Computed values

formula  space group  theory  cell volume per atom [Å³ per atom]
orthorhombic Y2PtO5  Pbam, orthorhombic  r2SCAN+rVV10  11.3